First-principles data

Formula & Space group & Method & ⟨d⟩ from the Nb site to its 6 NNs [Å] \\
\hline
GaNbS$_{2}$Se$_{2}$ & Pm, monoclinic & PBE+D3(BJ) & 2.533 \\
sodium chromium niobium sulfide NaCrNbS$_{4}$ & P2/m, monoclinic & GGA-PBE & 2.481 \\
niobium molybdenum nitride NbMo$_{3}$N$_{4}$ & P2/m, monoclinic & r²SCAN & 2.200 \\
BaSrNb4O12 & P2/m & GGA-PBEsol & 1.980 \\